DFT results

Formula, System, Theory, Remark, "Al 2p XPS peak position in binding energy (E_F = 0, calibrated to one measured peak) [eV]"
TiN(001)/a-Al2O3/TiN(001) stack with 5.2 extra O atoms per nm², Al atom (bonded to 3 O at 1.72 to 1.77 Å and 1 N at 1.88 Å; bonded to the added N; 2.6 Å into the amorphous Al2O3 from the electrode's outer plane) at interstitial N (1.0 Å outside the electrode's outer plane) in a stack, PBEsol ΔSCF on r2SCAN geometries, "atoms' shifts narrowly missed their lab check; one small model of the interface; the stack has a lower, rebuilt form; includes a wider rearrangement of the stack; atoms move off their sites; the oxide's binding energies are probably too high", 73.65